Task: estimate the optB88-vdW//rev-vdW-DF2 result for CH$_3$OH* → CH$_2$OH* + H* on Ir(111) precovered with 3.9 F/nm² (1.03 nm² cell) (remark: the same calculation in rev-vdW-DF2 missed its lab check on clean surfaces' barriers; any barrier to entering the layer is left out).
Answer: TS energy vs. gas-phase reactant -0.68 eV

Q: What does optB88-vdW//rev-vdW-DF2 give for the dissociation of adsorbed HCOOH into adsorbed CHOH and O on Mo(110) with 1.7 preadsorbed ethylbenzene molecules per nm² (1.75 nm² cell, PhEt: ethylbenzene) (remark: the same calculation in rev-vdW-DF2 missed its lab check on clean surfaces' barriers; the search may have missed a lower arrangement of the layer; any barrier to entering the layer is left out)?
A: The TS energy vs. gas-phase reactant is -1.24 eV.

Q: What does rev-vdW-DF2 give for CH$_3$OH* → CH$_2$OH* + H* on Rh(111) precovered with 6.0 Cl/nm² (1.01 nm² cell) (remark: this method missed its lab check on clean surfaces' barriers; any barrier to entering the layer is left out)?
A: The TS energy vs. gas-phase reactant is 0.06 eV.

Q: What does optB88-vdW//rev-vdW-DF2 give for the dissociation of adsorbed HCOOH into adsorbed CHOH and O on Ru(0001) with 1.3 preadsorbed ethylbenzene molecules per nm² (1.59 nm² cell, PhEt: ethylbenzene) (remark: the same calculation in rev-vdW-DF2 missed its lab check on clean surfaces' barriers; any barrier to entering the layer is left out)?
A: The TS energy vs. gas-phase reactant is -0.24 eV.

Task: estimate the rev-vdW-DF2 result for the reaction Ni(acac)2* → Ni(CH3C(O)CC(CH3)O)(acac)* + H* on Al/Ni-terminated NiAl(110) precovered with 21.9 Ni per nm² (1.64 nm² cell, acac: acetylacetonate) (remark: this method missed its lab check on clean surfaces' barriers; the surface itself rearranges; the program warned about an electronic state).
Answer: TS energy vs. gas-phase reactant -1.83 eV

Q: What does RPBE//rev-vdW-DF2 give for the reaction Nb(N(CH3)2)5* → Nb(CH3NCH2)(N(CH3)2)4* + H* on Si-terminated NbSi2(10-12) (remark: the top lies below the separated reactants or products)?
A: The TS energy vs. gas-phase reactant is 0.54 eV.